Compound & Space group & Functional & Remark & Result \\
\hline
ScOBr (scandium oxide bromide) & No. 59 & r2SCAN+D4 & - & minimum optical phonon frequency at q = 0 46 cm⁻¹; highest Γ-point phonon frequency including LO–TO splitting 636 cm⁻¹; lowest principal value of static εr 4.78 \\
TlCuO & Cmcm & r2SCAN & - & DOS effective mass of electrons mde 0.449 m₀; effective electron mass mn* in the direction of lowest mass 0.12 m₀; electron effective mass in the heaviest direction 1.209 m₀; CB to CB+1 separation ΔE at the CBM k-point 2.02 eV; hole density-of-states effective mass 5.91 m₀; hole effective mass in the lightest direction 0.73 m₀ \\
Pb2SnF6 & No. 39 & r2SCAN & without LO-TO splitting & top zone-centre optical mode 415 cm⁻¹ \\
ZnAlSbTe & No. 31 & HSE06 & - & calculated band gap 2.18 eV \\